Formula & Space group & Theory & Result & expt. \\
\hline
transjordanite (dinickel phosphide) & - & r2SCAN meta-GGA & electron phonon coupling lambda 0.49; three lowest branches share of lambda 36 %; superconducting temperature 0.99 K; superconducting temperature anisotropic 1.1 K; superconducting temperature by McMillan's formula 1.2 K; superconducting temperature by Allen and Dynes formula 1.2 K & - \\
Rh2FeGa & Fm-3m & DFT (PBEsol) & electron phonon coupling lambda (carriers by spin, minority) 1.34; transport electron phonon coupling (carriers by spin, minority) 1.39 & - \\
Mn3FeCo4 & P4/mmm & DFT (PBEsol) & electron phonon coupling lambda (carriers by spin, minority) 0.11; transport electron phonon coupling (carriers by spin, minority) 0.10 & - \\
rock salt yttrium monosulfide & Fm-3m & r2SCAN meta-GGA & electron phonon coupling lambda 0.71; three lowest branches share of lambda 85 %; superconducting temperature 4.4 K; superconducting temperature anisotropic 4.9 K; superconducting temperature by McMillan's formula 4.7 K; superconducting temperature by Allen and Dynes formula 4.9 K & superconducting temperature = 2.8 K (single crystal, approximate value, low temperature specific heat) \\
hexagonal La-Mg-Cu compound LaMg2Cu9 & P63/mmc & r2SCAN meta-GGA & electron phonon coupling lambda 0.33; three lowest branches share of lambda 15 %; superconducting temperature 0.00 K; superconducting temperature anisotropic 0.00 K; Sommerfeld coefficient with phonon enhancement 16 mJ/(K² mol of formula units); states of both spins at Fermi level 0.43 per eV per atom & - \\
tetragonal Th-Pd compound Th2Pd & I4/mcm & r2SCAN meta-GGA & electron phonon coupling lambda 0.65; three lowest branches share of lambda 29 %; superconducting temperature 1.8 K; superconducting temperature anisotropic 1.9 K; superconducting temperature by McMillan's formula 2.0 K; superconducting temperature by Allen and Dynes formula 2.1 K & superconducting temperature = 0.85 K (C16) \\
SrAu5 & P6/mmm & PBEsol with spin–orbit coupling & electron phonon coupling lambda 0.35; three lowest branches share of lambda 39 %; superconducting temperature 0.00 K; superconducting temperature anisotropic 0.00 K; Sommerfeld coefficient with phonon enhancement 6.4 mJ/(K² mol of formula units); states of both spins at Fermi level 0.33 per eV per atom & - \\
cubic ruthenium palladium phosphide (RuPdP) & F-43m & r2SCAN meta-GGA & electron phonon coupling lambda 0.20; three lowest branches share of lambda 54 %; superconducting temperature 0.00 K; superconducting temperature anisotropic 0.00 K; Sommerfeld coefficient with phonon enhancement 3.1 mJ/(K² mol of formula units); states of both spins at Fermi level 0.37 per eV per atom & - \\